First-principles data

[DFT-HSE06] orthorhombic SrCaAl4O8 (space group Imm2, #44): ε∞ = 2.77, refractive index n = 1.66, Δn = 0.018, sub-bandgap reflectance = 0.062, electronic polarizability = 15.7 Å³ per formula unit